Calculated properties

At the GGA-PBEsol level, rhombohedral TiBi$_{2}$AlO$_{6}$ (R3) shows a density of states within about 0.2 eV of the Fermi level of 0.332 states/eV per atom. According to GGA-PBEsol, a free-standing 2D crystal of calcium hydride bromide (CaHBr) has a mean electron effective mass of 0.55 electron masses.